First-principles data

- Sr$_2$OTe (P4/nmm, #129), at a pressure of 6 GPa: B3LYP calculated band gap 3.11 eV
- SiSe$_2$ (P6$_3$/mmc, #194): MGGAC (remark: doubtful) density of states within about 0.2 eV of the Fermi level 0.325 states/eV per atom
- VTa$_8$ (I4/mmm, #139), in the VMo$_8$ lattice: PET-OMAD-S (machine-learned potential) shear modulus (Hill average) 49.37 GPa, Young's modulus (Hill average) 140.2 GPa, elastic constant C11 354.0 GPa, elastic constant C12 262.1 GPa, elastic constant C13 262.5 GPa, elastic constant C33 356.4 GPa
- Pb4Cd2O4BrCl3 (P1), -0.75% biaxial strain in the (010) plane: rVV10 volume 22.4 Å³/atom